We ran PBE0 on NaLiSi₄N₆ [Cm, monoclinic] (remark: doubtful: it includes the strain energy of another functional's geometry) and found that its energy of mixing ΔE_mix (reference states: NaSi₂N₃ and LiSi₂N₃, both in space group Cmc21) is 13.12 meV per atom.

We ran LDA on TaMoS₄ [P-6m2, hexagonal] and found that its DOS within ~0.4 eV of EF is 0.336 states/eV per atom.

We ran PET-OMAD-S (machine-learned potential) on neutral gallium on the aluminum site (Ga(Al)) (site 2 of 4) in Ga₃Al₄P₇ [R3m, rhombohedral] (42-atom cell, chemical potentials of the pure elements) and found that its defect formation enthalpy ΔHf is 0.34 eV.

When Pd4Ni2Ge3 [Amm2] is calculated with TPSS (remark: doubtful: it includes the strain energy of another functional's geometry), the formation energy from the elements is -0.49 eV/atom.

When the (11-20) surface of Ga5PAs2Sb2 [R3m] (6.2 Å film) is calculated with LAK (remark: doubtful: it includes the strain energy of another functional's geometry), the surface energy is 0.59 J m-2.

When a NiAs-type CrSb(11-20) slab (6.0 Å slab) is calculated with PBE, the net magnetization is 1.54 μB per atom.

When a neutral oxygen monovacancy (V(O)) in γ-Mg₂SiO₄ (56-atom cell, chemical potentials of the pure elements) is calculated with MACE-MPA-0+D3(BJ) (machine-learned potential), the defect formation enthalpy ΔHf is 6.96 eV.

When a (010)-cut slab of CsRbAu₂Se₂ (roughly 11 angstroms thick, using the ordered phase's crystallographic axes) is calculated with HSE06@PBE, the calculated bandgap energy is 2.43 eV.

When the (010) surface of CoNiCu [Imm2] (7.0 Å film) is calculated with PBE, the DOS within ~0.2 eV of EF is 1.181 states/eV per atom, the degree of spin polarisation around EF is -73.46 % and the maximum local spin moment is 1.814 μB.

When the (11-20) surface of GeS [R3m] (5.6 Å film) is calculated with PBEsol, the average nearest-neighbour interatomic distance is 2.335 Å, the geometric slab thickness excluding atomic radii is 3.551 Å and the minimum nearest-neighbour distance is 2.209 Å.

We ran PBEsol on N substituting for C (site 1 of 2) in Si3CGe2 [Cm] (1 in 6) and found that its substitutional energy is -1.37 eV.

When a zinc-blende SiGe(110) slab (H-capped slab of thickness 9.9 Å) is calculated with PBE0@PBE, the CBM depth below vacuum is 2.82 eV.